Computed values

| Compound | Space group | Theory | Remark | Result |
|---|---|---|---|---|
| Li₂PdGa | F-43m | RPBE | not checked against measurements | (ħω_p)² 50.7 eV² |
| MgIn | P4/mmm | r²SCAN | not checked against measurements | square of the intraband plasma energy along the a axis 97.6 eV²; squared Drude plasma frequency (ħω_p)² along c 83.7 eV² |